DFT results

When Y3AuC [Pnma] is calculated with r2SCAN meta-GGA, the Y 4d PDOS at E_F (states/eV/Y atom) is 0.90, the Au 5d PDOS at E_F (states/eV/Au atom) is 0.056 and the C 2p PDOS at E_F (states/eV/C atom) is 0.21. We ran r2SCAN meta-GGA on BaRuF6 [P-1] and found that its elastic constant C44 is 29.2 GPa, its elastic constant C55 is 32.6 GPa, its elastic constant C66 is 24.7 GPa, its elastic constant C14 is 7.3 GPa, its elastic constant C15 is 1.1 GPa and its elastic constant C16 is -1.3 GPa.